Computed values

According to r2SCAN+rVV10, the reaction Sc* + 3 F* + Hacnac(g) → Sc vacancy + ScF2(acnac)(g) + HF(g) (acnac = 4-iminopent-2-en-2-olate) at a top Sc atom (originally bonded to 5 F) on ScF3(100), fivefold site (in-plane supercell area: 1.62 nm2) (remark: this method missed its lab check on which materials etch; includes a rearrangement of the surface; the vacancy's form may be peculiar to r2SCAN+rVV10) has an energy change of the overall reaction per etched atom of 4.81 eV.